First-principles data

Hf₂InP (space group P6₃/mmc) by mBEEF -> V/N 20.1 Å³/atom
SrMgZnSb₂ (space group Cmc2₁) by TPSS -> near-Fermi-level density of states (DOS, window half-width ≈ 0.2 eV) 0.050 states/eV per atom
Au₂GeSe₃ (space group Cmc2₁) by rev-vdW-DF2 -> effective mass of electrons 0.30 m₀
Cs₃Au₂I (space group P4/mmm) by r2SCAN meta-GGA -> elastic tensor component C13 7.93 GPa, elastic tensor component C33 22.48 GPa, elastic tensor component C44 7.98 GPa, Poisson's ratio (Voigt–Reuss–Hill average) 0.247, polycrystalline longitudinal elastic wave velocity v_l 1.993 km s⁻¹, aggregate shear-wave velocity V_S 1.154 km s⁻¹
Al3NP2 (space group P3m1) by PET-OMat-S (machine-learned potential) -> ΔE_f -0.61 eV per atom
ScAgCr₂O₈ (space group I4̄m2), at 8 GPa by HSE06 hybrid DFT -> volume strain ε_V -6.391 %
Ga4AlAs5 (space group I-4), +1.5% biaxial strain in the (001) plane, other dimensions held by r2SCAN meta-GGA -> m_h* (harmonic average over directions) 0.141 m₀, E_strained − E_unstrained 4.964 meV per atom, mean biaxial stress (tension positive) 2.373 GPa
Ga₆AsP₅ (space group C222), ε_[010] = -0.8%, uniaxial by r2SCAN meta-GGA -> distance from gallium to the furthest atom in its first coordination sphere 2.424 angstrom, average strain perpendicular to the loading direction 0.238 %
TeAsBr (space group P3m1), on the lattice of TeAsI by TASK -> effective mass of electrons 0.28 m₀
Fe₉Al₂In (space group P3̄m1) by HSE06 hybrid DFT -> magnetic moment per atom 2.15 μ_B/atom
Hf2ZrSe4Te2 (space group Cm), at 4 GPa by r2SCAN+D3(BJ) -> a-axis lattice constant 19.48 angstrom, unit-cell parameter b 3.743 angstrom, lattice parameter c 6.088 angstrom, theoretical density 7.624 g/cm3, average nearest-neighbor distance ⟨d_NN⟩ 2.678 angstrom, shortest bond length from Te to its first coordination sphere 2.830 angstrom
TlVF₈ (space group Amm2), ε_[001] = -1%, uniaxial by HSE06 hybrid DFT (remark: doubtful) -> m_h* (harmonic average over directions) 0.833 m₀